Computed values

At the DD-PBE0 on HSE06 geometries level, a vacancy of Al in α-Al2O3 (R-3c) (charge -2, spin 1/2, about C1 symmetry, nucleus: Al with 6 O at 1.84 to 1.99 Å, 1.99 Å from the atom with the most spin) shows a quadrupole coupling eQVzz/h of ²⁷Al of 4.83 MHz and a net spin on the atom (in its Voronoi cell) of -0.006 electrons. According to DD-PBE0 on HSE06 geometries, As on Al's site in wurtzite AlN (P63mc) (charge -1, spin 1/2, about Cs symmetry, nucleus: Al with 4 N at 1.88 to 1.90 Å, 5.07 Å from the atom with the most spin, mean of 2 alike) (remark: this charge is never the stable one) has a quadrupole coupling eQVzz/h of ²⁷Al of 1.61 MHz and a net spin on the atom (in its Voronoi cell) of 0.004 electrons.